Calculations on Ba₈SiGeBr₈ (P-1) with GGA-PBEsol yield an energy of mixing from Ba4SiBr4 and Ba4GeBr4 in the C2/m structure of -0.012 meV/atom.